Simulation summary

- Pb₂ZrTiO₆ (lead zirconium titanium oxide) (R3m, No. 160), Au_{Pb}, 3a site, CN = 9 (O), d_avg = 2.77 Å: HSE06 (remark: this charge state isn't settled) dNN(Au–O) at q = +3 1.98 Å, off-center displacement of Au (charge state +3) 1.62 Å, dNN(Au–O) at q = +1 1.99 Å, off-center displacement of Au (charge state +1) 1.43 Å, dNN(Au–O) at q = -1 2.62 Å, off-center displacement of Au (charge state -1) 0.26 Å